Formula, Case, Method, Remark, Result
silicon (100) surface in the 2×1 reconstruction with one hydrogen atom at each end of every dimer, "etch step (*Si)2(*SiH)SiF + HF(g) → (*Si)2SiF2 + *SiH2 (HF breaking the Si-Si dimer bond; doped with As; As in place of a subsurface Si, two bonds from the site), 1.18 nm² cell", HSE06-D3(BJ)//r2SCAN+rVV10, "r2SCAN+rVV10 missed its lab check on barriers; a state is metallic, and so sensitive to the k-mesh; for very heavy doping, and the dopant's effect is uncertain by about 0.1 eV; its electronic state is in doubt", activation energy Ea with respect to the adsorbed reactant state 1.59 eV; barrier height relative to the separated reactants 1.26 eV; reverse barrier 2.50 eV
a-SiO2 surface with OH coverage of 4.1 nm⁻², "etch step (*O)Si(OH)3 + H2O(g) → *OH + Si(OH)4(g) (H2O breaking the last Si-O back bond, with a neighbouring group of the surface as the proton's relay; once the site has reacted with 2 H2O), at the Si that starts bonded to O at 1.61, O at 1.61, O at 1.63 and O at 1.65 Å, whose 1.63 Å bond breaks, 1.45 nm² cell", r2SCAN+rVV10, "this method missed its lab check on barriers; one patch of a glass that a learned potential made; one site of one small amorphous model; the surface is metastable, as it has a lower form", "activation energy Ea with respect to the adsorbed reactant state 1.39 eV; barrier height relative to the separated reactants 0.60 eV; activation energy of the reverse reaction starting from the adsorbed products 0.92 eV; effective activation energy Ea,eff (largest rise from any state to any subsequent state, desorption included) 1.59 eV"